DFT results

AsH3 adsorbate on Si(111) with a complete Si–Cl termination layer (coverage 0.87 per nm², intact) was studied in ωB97M-V//r2SCAN+rVV10 (remark: not checked against measurements), where its energy of adsorption, negative when adsorption is favorable equals -0.17 eV.
Within RPBE//rev-vdW-DF2, RuCl2(CO)3 adsorbed on Ru/Si-terminated CsCl-type RuSi(110) precovered with 16.5 Ru per nm² (0.97 nm² cell) (remark: the same calculation in rev-vdW-DF2 missed its lab check on clean surfaces; the program warned about an electronic state; an adsorbed state may be short-lived; it may split as it lands) is found to have an E_ad (negative = bound) of -3.73 eV and a change in E_ads with respect to the pristine surface (positive = less strongly bound) of -2.55 eV.
Within rev-vdW-DF2//r2SCAN+rVV10, CO on the clean zb-ZnS(110) surface (coverage 0.82 per nm², intact) (remark: the same calculation in r2SCAN+rVV10 missed its lab check) is found to have an energy of adsorption, negative when adsorption is favorable of -0.40 eV.
C2H4 on clean MgO(100) (coverage 0.71 per nm², intact) was studied in RPBE-D3//r2SCAN+rVV10, where its energy of adsorption, negative when adsorption is favorable equals -0.35 eV.
CoCp2 adsorbed on bare θ-TaN(0001), ending in Ta (coverage 1.12 per nm², intact) was studied in vdW-DF2 (remark: the same calculation in r2SCAN+rVV10 missed its lab check; partly dissociated, with a bond stretched by over 18%; the surface is metastable, as it has a lower form), where its energy of adsorption, negative when adsorption is favorable equals -3.79 eV.
O3 on Rh(111) + 2.5 Me-amd/nm² precoverage (1.57 nm² cell, Me-amd: N,N'-dimethylacetamidinate) was studied in RPBE//rev-vdW-DF2 (remark: the same calculation in rev-vdW-DF2 missed its lab check on clean surfaces; includes a transfer of charge that depends on the cell, and is probably overstated; an adsorbed state may be short-lived; only a state on top of the layer, and a chemisorbed one may have been missed; it may split as it lands), where its E_ad (negative = bound) equals -0.84 eV.
Within r2SCAN+rVV10//rev-vdW-DF2, H2O adsorbed on Mo(110) precovered with 12.5 CO per nm² (1.12 nm² cell) (remark: the same calculation in rev-vdW-DF2 missed its lab check on clean surfaces) is found to have an E_ad (negative = bound) of -0.98 eV and a change in E_ads with respect to the pristine surface (positive = less strongly bound) of -0.19 eV.
Ru(CH2CHCHCH2)(PhEt) adsorbed on Ru(0001) precovered with 5.0 O per nm² (1.59 nm² cell, PhEt: ethylbenzene) was studied in optB88-vdW//rev-vdW-DF2 (remark: the same calculation in rev-vdW-DF2 missed its lab check on clean surfaces; a pose with a barely broken bond is lower; an adsorbed state may be short-lived), where its E_ad (negative = bound) equals -2.54 eV.
ZrCl4 adsorbed on α-quartz SiO2(10-10) with 7.6 vicinal silanols per nm² (coverage 0.76 per nm², intact) was studied in r2SCAN+rVV10 (remark: this method missed its lab check), where its energy of adsorption, negative when adsorption is favorable equals -1.02 eV.
Within r2SCAN+rVV10//rev-vdW-DF2, cyclic CH2CH2CH2CH2CH2 adsorbed on the Si-terminated HfSi(210) surface (lattice parameters b < c < a) (remark: the same calculation in rev-vdW-DF2 missed its lab check) is found to have an E_ad (negative = bound) of -0.67 eV and a formation energy ΔE_f with respect to gaseous CH4 and H2 of 3.26 eV.
Within r2SCAN+rVV10//rev-vdW-DF2, AlCl3 adsorbed on Al/Ni-terminated NiAl(110) precovered with 1.2 iPr-dad per nm² (1.64 nm² cell, iPr-dad: 1,4-diisopropyl-1,4-diazabutadiene) (remark: the same calculation in rev-vdW-DF2 missed its lab check on clean surfaces) is found to have an E_ad (negative = bound) of -2.24 eV.
Within optB88-vdW//rev-vdW-DF2, NbI5 adsorbed on Si-terminated NbSi2(10-12) precovered with 3.3 N(CH3)2 per nm² (1.53 nm² cell) (remark: the same calculation in rev-vdW-DF2 missed its lab check on clean surfaces; the search may have missed a lower arrangement of the layer) is found to have an E_ad (negative = bound) of -2.58 eV.
Within ωB97M-V//r2SCAN+rVV10, MoO2Cl2 adsorbed on hydroxylated monoclinic ZrO2(-111), with 2.3 terminal OH, 2.3 bridging OH and 2.3 H2O per nm² (coverage 0.75 per nm², intact) (remark: not checked against measurements; a bond of the surface opens) is found to have an energy of adsorption, negative when adsorption is favorable of -2.31 eV.
Ni(CO)4 adsorbed on Ni-terminated δ-Ni2Si(100) (axes b < a < c) precovered with 22.9 Ni per nm² (1.05 nm² cell) was studied in r2SCAN+rVV10//rev-vdW-DF2 (remark: the same calculation in rev-vdW-DF2 missed its lab check on clean surfaces; may include the slab's own magnetism; it may split as it lands), where its E_ad (negative = bound) equals -3.35 eV.
Within r2SCAN+rVV10//rev-vdW-DF2, Ni(CH2CHCH2)2 on Si-terminated NiSi2(111) with 2.6 preadsorbed N(CH3)2 per nm² (1.15 nm² cell) (remark: the same calculation in rev-vdW-DF2 missed its lab check on clean surfaces) is found to have an E_ad (negative = bound) of -2.36 eV and a change in E_ads with respect to the pristine surface (positive = less strongly bound) of 0.82 eV.
Within ωB97M-V//r2SCAN+rVV10, GaMe3 adsorbed on bare amorphous HfO2 (coverage 0.84 per nm², intact) (remark: not checked against measurements; one small patch, and a learned potential made the glass) is found to have an energy of adsorption, negative when adsorption is favorable of -1.83 eV.
CoCp2 adsorbed on AlN(0001), with NH2 on three in four of the top Al atoms and NH3 on the rest (coverage 1.00 per nm², intact) was studied in r2SCAN+rVV10 (remark: not checked against measurements; the slab has an unscreened polarization field), where its energy of adsorption, negative when adsorption is favorable equals -0.51 eV.
WO2Cl2 adsorbed on the O-precovered (12.1 nm⁻²), Si-terminated (112) surface of tetragonal WSi2 (1.24 nm² cell) was studied in RPBE//rev-vdW-DF2 (remark: the same calculation in rev-vdW-DF2 missed its lab check on clean surfaces; the surface itself rearranges; the layer rearranges into a higher form than its reference, and a lower one may exist; an adsorbed state may be short-lived; it may split as it lands; may include a further rebuilding of the surface), where its E_ad (negative = bound) equals 0.86 eV and its change in E_ads with respect to the pristine surface (positive = less strongly bound) equals 2.31 eV.
Within r2SCAN+rVV10, Ti(NMe2)4 adsorbed on hydroxylated β-Ga2O3(010), with 5.8 terminal OH and 5.8 bridging OH per nm² (coverage 0.73 per nm², intact) (remark: not checked against measurements; partly dissociated, with a bond stretched by over 18%; at best metastable, as a reacted form is lower in r2SCAN+rVV10) is found to have an energy of adsorption, negative when adsorption is favorable of -1.34 eV.
Within rev-vdW-DF2//r2SCAN+rVV10, C2H6 on hydroxylated w-ZnO(0001) with 5.6 bridge-bonded OH per nm² (coverage 0.92 per nm², intact) (remark: not checked against measurements; the slab has an unscreened polarization field) is found to have an energy of adsorption, negative when adsorption is favorable of -0.24 eV.
Within r2SCAN+rVV10, ZnEt2 adsorbed on bare RuO2(110) (coverage 0.85 per nm², intact) (remark: this method missed its lab check; the slab's magnetism is unchecked; the slab's magnetism is probably much exaggerated; at best metastable, as a reacted form is lower in r2SCAN+rVV10) is found to have an energy of adsorption, negative when adsorption is favorable of -1.71 eV.
Zr(CH3O)(MeCp)2(CH3) adsorbed on Al-terminated D023-ZrAl3(110) was studied in r2SCAN+rVV10//rev-vdW-DF2 (remark: the same calculation in rev-vdW-DF2 missed its lab check), where its E_ad (negative = bound) equals -1.42 eV and its formation energy ΔE_f with respect to solid zirconium and gaseous CH4, H2O and H2 equals 11.26 eV.
AsH3-adsorbed hydroxylated bixbyite Y2O3 (111) surface, 3.1 bridging OH groups/nm² (coverage 0.52 per nm², intact) was studied in rev-vdW-DF2//r2SCAN+rVV10 (remark: not checked against measurements), where its energy of adsorption, negative when adsorption is favorable equals -0.37 eV.
Within HSE06-D3//r2SCAN+rVV10, SiH(NMe2)3 adsorbed on Si0.5Ge0.5(100), with OH on each dimer's Si and H on its Ge, on alternate sides of the row (coverage 0.82 per nm², intact) (remark: not checked against measurements; one random arrangement of the alloy) is found to have an energy of adsorption, negative when adsorption is favorable of -0.93 eV.